When a (100) slab of CrTaO4 (space group No. 65) (film 12.9 angstroms in thickness) is calculated with vdW-DF-C09 (remark: doubtful: it includes the strain energy of another functional's geometry), the surface formation energy is 1.88 J m⁻².
When a neutral W vacancy (site 3 of 3) in W3MoS8 (space group Pmm2) (24-atom cell) is calculated with PBE+D3(BJ) (remark: doubtful: the moment doesn't fit the electron count, so bands are partly filled on this k-mesh), the total magnetization of the cell is 1.685 μ_B and the maximum site-projected spin moment is 0.286 μ_B.
We ran PET-OMAD-S+D3(BJ) (machine-learned potential) on a (110) slab of c-BP (film 16.0 angstroms in thickness) and found that its surface formation energy is 2.71 J m⁻².
We ran PET-MAD-S 1.6 (machine-learned potential) on a (110) slab of PtNiSi2 (space group No. 99) (film 4.6 angstroms in thickness) and found that its surface formation energy is 0.85 J m⁻².
When a (010) slab of orthorhombic Ca2Ge (film 9.6 angstroms in thickness) is calculated with DFT-LDA (remark: doubtful: it includes the strain energy of another functional's geometry), the surface formation energy is 0.94 J m⁻².
We ran PBE+D3 on a neutral vacancy on the tin sublattice (V_Sn) (next to 3 S and 3 Te) in ordered SnS1.5Te0.5 (space group No. 156) (simulation box of 24 atoms) and found that its density of electronic states g(E) within roughly 0.4 eV on either side of the Fermi level is 0.170 states/eV per atom.
We ran DFT (PBE) on Ge2ScBiSeTe4 (space group No. 8) and found that its atomic volume is 31.4 Å^3/atom.
When a neutral Zn-on-Hg antisite (site 2 of 2) in CdHg2ZnTe4 (space group I-4) (32-atom cell) is calculated with r2SCAN meta-GGA, the calculated widest DOS gap near the Fermi level E_F is 0.491 eV and the calculated energy separation between the highest filled and lowest empty states is 0.491 eV.
When a (10-10) slab of GaAl5N6 (space group No. 157) (film 14.1 angstroms in thickness) is calculated with HSE06@PBE, the ionization potential is 6.77 eV.
When In3Al3As2PBi3 (space group Cm) is calculated with r2SCAN+rVV10, the bulk modulus is 53 GPa.
We ran DFT (PBEsol) on the (100) surface of ThGaSi (space group I-4m2) (8.3 Å film) and found that its work function Φ is 3.89 eV.
When a neutral interstitial boron atom (B_i) in Nb3C2I (space group No. 164) (simulation box of 24 atoms) is calculated with DFT (PBEsol), the density of electronic states g(E) within roughly 0.4 eV on either side of the Fermi level is 0.419 states/eV per atom.